DFT results

I4/mmm Li2CN2 (101) covered by Pnma SrV2O6 (001) was studied in r²SCAN+rVV10, where its work of separation (WoS) equals 0.64 J/m2, its shortest film–substrate distance equals 1.97 angstrom and its interface dipole (ID) equals 0.33 eV. Within r²SCAN with HSE06's opening, a-SiO2/largely crystalline HfO2 with a layer of (Sr,In)O_x, Sr:In = 75:25 (remark: a learned potential made the glass) is found to have a computed band gap of the slab of 4.419 eV. 4H-SiC covered by amorphous Si0.7Sc0.3O1.85 was studied in r²SCAN with hybrid band edges (remark: a learned potential made the glass), where its ΔE_v (barrier for holes) equals 2.764 eV. Cmcm Pd3S(110) on C2/c ZrMo2O8(001) was studied in r²SCAN+rVV10 with HSE06 band edges (remark: this method failed a lab check: a barrier's change between two metals on one substrate), where its electron injection barrier equals 0.62 eV and its hole injection barrier equals 3.70 eV. Within r2SCAN, TiIr3/GaN (0001) is found to have an interfacial energy of 1.25 J/m2. Within r²SCAN+rVV10 with HSE06 band edges, the I-42m Cu2HgGeS4 (110)/R-3m RbSmO2 (10-14) heterointerface (remark: 4f levels left out) is found to have an E_v(Cu2HgGeS4) - E_v(RbSmO2) of 0.91 eV and an E_c(Cu2HgGeS4) - E_c(RbSmO2) of -2.89 eV. Within r²SCAN with HSE06 band edges, Pt3Sn/SiGe (001) (remark: this method failed its lab check) is found to have an electron injection barrier of 0.89 eV and a hole injection barrier of 0.14 eV. Within r²SCAN+rVV10, CoAl (110)/AlF3 (01−12) (rhombohedral trifluoride structure) (remark: this method failed a lab check: a work of adhesion's change between two substrates) is found to have an interfacial cleavage energy of 0.46 J/m2, an adhesion energy W_ad (capped at twice the metal's surface energy) of 0.46 J/m2 and a Young's contact angle of 146 degrees. Pm-3m ScRh3(110) on P63/mmc BN(0001) was studied in r²SCAN+rVV10 with HSE06 band edges (remark: this method failed a lab check: a barrier's change between two metals on one substrate), where its electron injection barrier equals 2.32 eV and its hole injection barrier equals 3.20 eV. TiCu2Al/ZnSe (001) was studied in r²SCAN with HSE06 band edges (remark: this method failed its lab check), where its electron injection barrier equals 0.84 eV and its hole injection barrier equals 1.45 eV. Within HSE06 with spin–orbit coupling, Al0.5625Ga0.4375P/AlP on AlP(001) is found to have an E_c(AlP) - E_c(Al0.5625Ga0.4375P) of -0.238 eV, an E_v(Al0.5625Ga0.4375P) - E_v(AlP) of 0.274 eV, a computed energy gap of Al0.5625Ga0.4375P of 2.214 eV and a computed energy gap of AlP of 2.250 eV. the P21/c XeF3 (010)/P63mc CdS (10-10) heterointerface was studied in r²SCAN+rVV10 with HSE06 band edges, where its E_v(XeF3) - E_v(CdS) equals -2.68 eV and its E_c(XeF3) - E_c(CdS) equals -0.64 eV. Within r²SCAN+rVV10 with HSE06 band edges, an I4/mmm Mn2Au (001) contact on Fm-3m MgO (100) (remark: this method failed a lab check: a barrier's change between two metals on one substrate) is found to have an electron injection barrier of 3.69 eV and a hole injection barrier of 3.00 eV. Within r²SCAN with HSE06 band edges, LaSi on Si(110), with segregated Pd (remark: this method failed its lab check) is found to have an electron injection barrier of 0.52 eV and a hole injection barrier of 0.60 eV. a-SiO2/largely crystalline HfO2 with a layer of (Mg,B)O_x, Mg:B = 75:25 was studied in r2SCAN (remark: a learned potential made the glass), where its V_t shift equals -0.248 V, its added thickness equals 1.652 angstrom and its (E − E_crystalline oxide) per cation equals 0.079 eV. Within HSE06 with spin–orbit coupling, the Zn0.125Mg0.875Se0.875Te0.125/Hg0.125Zn0.5Cd0.375Se heterojunction, (001) orientation, at the in-plane lattice constant of InP is found to have an E_c(Hg0.125Zn0.5Cd0.375Se) - E_c(Zn0.125Mg0.875Se0.875Te0.125) of -0.994 eV, an E_v(Zn0.125Mg0.875Se0.875Te0.125) - E_v(Hg0.125Zn0.5Cd0.375Se) of -0.415 eV, a computed energy gap of Zn0.125Mg0.875Se0.875Te0.125 of 2.897 eV and a computed energy gap of Hg0.125Zn0.5Cd0.375Se of 1.488 eV.